Simulation summary

Pd4GeSi3 [P21] by GGA-PBEsol => formation energy -0.59 eV/atom